| crystal | theory | remark | common logarithm of the compensating charge per cubic centimetre |
|---|---|---|---|
| MoS₂ containing 10^19 Nb atoms/cm³, grown at 700 °C and anion richness 0.3 (0 = anion-poor, 1 = anion-rich) | r2SCAN | an upper limit | 12 |